Computed values

The band of the torsion of OH bonded to Hf (one mode per cell) at the reacting site before the step Hf-O-H* + AlMe3 → Hf-O-AlMe2* + CH4 (earlier: HfCl4 binds at O-H and loses Cl as HCl, then H2O replaces the grafted group's Cl with OH, releasing HCl (three times)) on hydroxylated (101) face of α-cristobalite SiO$_{2}$ with 4.9 OH nm⁻² present as single silanols (1.6 nm² supercell) was studied in rev-vdW-DF2 (remark: not checked against measurements; less sure, as it couples to atoms that were held), where its infrared intensity (per cell, field normal to the surface) equals 18 km/mol.